First-principles data

We ran ωB97M-V//ωB97X-D3(BJ) on the gas-phase dissociation As(OH)(OiPr)2⁺ → As(OH)(OiPr)⁺ + OiPr (remark: not checked against measurements) and found that its dissociation energy at 0 K is 1.47 eV.
We ran r2SCAN on a (110) slab of O2Sn (P42/mnm, No. 136) (rutile structure, 16.8 Å thick slab, O-terminated on both sides, relaxed in a (1×1) surface cell, cleaved between atomic planes 0.75 Å apart, topmost O atom) and found that its outward displacement from the bulk site is 0.04 Å, its lateral displacement from the bulk site is 0.00 Å, its Bader charge is -1.20 e and its shortest O-Sn distance is 1.981 Å.